Calculations on α-gallium phosphate (space group P3121) with r2SCAN yield a Bader partial charge averaged over Ga sites of 2.08 e, a Bader partial charge averaged over P sites of 3.91 e and a Bader partial charge averaged over O sites of -1.50 e.